First-principles data

| Formula | Case | Theory | Remark | Orientationally averaged static electronic polarizability [Å³] |
|---|---|---|---|---|
| gaseous MoCpH(CO) | name: carbonyl(cyclopentadienyl)hydridomolybdenum | ωB97M-V without VV10//ωB97X-D3(BJ) | not checked against measurements | 16.2 |
| gaseous Bi(NMe2) | name: (dimethylamido)bismuth | ωB97M-V without VV10//ωB97X-D3(BJ) | not checked against measurements; a ground state's spin is unsure | 13.2 |
| gaseous In(OMe)2 | name: dimethoxoindium | ωB97M-V without VV10//ωB97X-D3(BJ) | not checked against measurements | 12.4 |
| gaseous ZrEtCl2 | name: dichloro(ethyl)zirconium | ωB97M-V without VV10//ωB97X-D3(BJ) | not checked against measurements | 14.8 |
| gaseous SiF2(NEtMe) | name: (ethylmethylamido)difluorosilicon | ωB97M-V without VV10//ωB97X-D3(BJ) | not checked against measurements | 11.4 |
| gaseous Te(SiH3)Cl | name: chloro(silyl)tellurium | ωB97M-V without VV10//ωB97X-D3(BJ) | not checked against measurements | 12.6 |
| gaseous InMe2(O2CH) | name: (formato)dimethylindium | ωB97M-V without VV10//ωB97X-D3(BJ) | not checked against measurements | 11.6 |
| gaseous RuH2(PF3)4 | name: dihydridotetrakis(trifluorophosphine)ruthenium | ωB97M-V without VV10//ωB97X-D3(BJ) | not checked against measurements | 19.2 |
| gaseous PH2(NHMe) | name: (methylamino)phosphine | ωB97M-V without VV10//ωB97X-D3(BJ) | not checked against measurements | 7.53 |
| gaseous ClOF | name: fluorooxochlorine | ωB97M-V without VV10//ωB97X-D3(BJ) | not checked against measurements | 3.59 |
| gaseous Ti(OMe)2 | name: dimethoxotitanium | ωB97M-V without VV10//ωB97X-D3(BJ) | not checked against measurements | 13.1 |
| gaseous Os(OH)2 | name: dihydroxoosmium | ωB97M-V without VV10//ωB97X-D3(BJ) | not checked against measurements; a ground state's spin is unsure | 7.79 |
| gaseous PMe2(OtBu) | name: (tert-butoxy)dimethylphosphine | ωB97M-V without VV10//ωB97X-D3(BJ) | not checked against measurements | 16.1 |
| gaseous Mo(allyl) | name: (allyl)molybdenum | ωB97M-V without VV10//ωB97X-D3(BJ) | not checked against measurements | 13.3 |
| gaseous RhMeCl | name: chloro(methyl)rhodium | ωB97M-V without VV10//ωB97X-D3(BJ) | not checked against measurements | 9.73 |
| gaseous SbH2(iPr) | name: dihydrido(isopropyl)antimony | ωB97M-V without VV10//ωB97X-D3(BJ) | not checked against measurements | 12.5 |
| gaseous TaCpCl4 | name: tetrachloro(cyclopentadienyl)tantalum | ωB97M-V without VV10//ωB97X-D3(BJ) | not checked against measurements | 22.1 |
| gaseous WF3Cl | name: chlorotrifluorotungsten | ωB97M-V without VV10//ωB97X-D3(BJ) | not checked against measurements; a ground state's spin is unsure | 8.41 |
| gaseous SnO(OH)2 | name: dihydroxooxotin | ωB97M-V without VV10//ωB97X-D3(BJ) | not checked against measurements | 7.30 |
| gaseous LuCl2 | name: lutetium dichloride | ωB97M-V without VV10//ωB97X-D3(BJ) | not checked against measurements | 14.2 |
| gaseous OsH2 | name: osmium dihydride | ωB97M-V without VV10//ωB97X-D3(BJ) | not checked against measurements | 6.65 |
| gaseous GaMe2(SiH3) | name: dimethyl(silyl)gallium | ωB97M-V without VV10//ωB97X-D3(BJ) | not checked against measurements | 13.3 |
| gaseous MoS | name: molybdenum monosulfide | ωB97M-V without VV10//ωB97X-D3(BJ) | not checked against measurements | 12.5 |
| gaseous MnI(CO) | name: carbonyliodomanganese | ωB97M-V without VV10//ωB97X-D3(BJ) | not checked against measurements | 15.0 |
| gaseous Co(SiH3)(CO)2 | name: dicarbonyl(silyl)cobalt | ωB97M-V without VV10//ωB97X-D3(BJ) | not checked against measurements; a ground state's spin is unsure | 14.3 |
| gaseous WH2Cl3 | name: trichlorodihydridotungsten | ωB97M-V without VV10//ωB97X-D3(BJ) | not checked against measurements; a structure keeps a stray imaginary mode | 13.1 |
| gaseous GeH2(OH) | name: dihydrido(hydroxo)germanium | ωB97M-V without VV10//ωB97X-D3(BJ) | not checked against measurements | 5.96 |
| gaseous SiCl3(OCH2CF3) | name: trichloro(2,2,2-trifluoroethoxy)silane | ωB97M-V without VV10//ωB97X-D3(BJ) | not checked against measurements | 13.9 |
| gaseous SiH3(SMe) | name: (methanethiolato)silane | ωB97M-V without VV10//ωB97X-D3(BJ) | not checked against measurements | 9.43 |
| gaseous In(OMe) | name: methoxoindium | ωB97M-V without VV10//ωB97X-D3(BJ) | not checked against measurements | 9.33 |
| gaseous S(O)H2 | name: dihydridooxosulfur | ωB97M-V without VV10//ωB97X-D3(BJ) | not checked against measurements | 4.09 |
| gaseous SeO(OH) | name: hydroxooxoselenium | ωB97M-V without VV10//ωB97X-D3(BJ) | not checked against measurements | 5.25 |